Computed values

| Compound | Space group | System | Theory | Remark | ΔE_sub [eV] |
|---|---|---|---|---|---|
| Y2PdSe | R-3m | Cl_Se center, 1-in-7 replacement | PBEsol | - | 0.42 |
| MAX-phase Ti2AlN | - | Li_Al center, 1-in-8 replacement | r2SCAN+SOC | - | 1.72 |
| Ga2Te5 | I4/m | Rh substituting for Ga, 1 in 8 | r2SCAN | - | 1.43 |
| CaCuBi | P6_3mc | Sn_Bi center, 1-in-8 replacement | HSE06 | doubtful: it includes the strain energy of another functional's geometry | 0.38 |
| Ti3NbGe8 | C222 | vanadium substitutional on Nb, 1-in-4 replacement | r2SCAN | - | 0.70 |
| Hg4SSe3 | Pmn2_1 | Te_Se center (site 2 of 2), 1-in-12 replacement | r2SCAN+rVV10 | doubtful: it includes the strain energy of another functional's geometry | 0.21 |
| MgRh2PdB | P2/m | Li_Pd center, 1-in-6 replacement | MACE-MPA-0 (machine-learned potential) | - | 0.30 |
| CdHgZn2Te4 | R3m | Mg substituting for Zn (site 2 of 2), 1 in 8 | HSE06 | - | -0.85 |
| SrPt2CuGa | I-4m2 | Cd_Cu center, 1-in-5 replacement | r2SCAN+D3(BJ)+SOC | doubtful: it includes the strain energy of another functional's geometry | -0.24 |
| Sn3Ge8Si3 | P1 | Pb substituting for Si (next to 4 Ge), 1 in 6 | r2SCAN+SOC | doubtful: it includes the strain energy of another functional's geometry | 0.48 |
| PbSn3Te4 | Cmmm | In_Sn center (site 1 of 2), 1-in-12 replacement | PBEsol | - | 0.18 |
| silica (SiO2) | Ama2 | S_O center (site 1 of 3), 1-in-32 replacement | LDA | doubtful: it includes the strain energy of another functional's geometry | 3.95 |